We ran DFT-r2SCAN on Ga substituting for Ag at the Σ9 (221)[1-10] symmetric tilt grain boundary in fcc Ag (0 K tensile test normal to the grain boundary with no lateral cell relaxation, one Ga atom for every 0.51 nm² of boundary, 80-site bicrystal model measuring 5.8 Å in its narrowest direction with a boundary every 14 Å) (remark: a rearranged structure's, as it gave way in part first, so it may depend much on the loading steps) and found that its mean lateral stress σ_lat at the normal-stress peak, tension positive is 8.8 GPa and its tangential stress on the boundary plane at the peak normal stress is 0.4 GPa.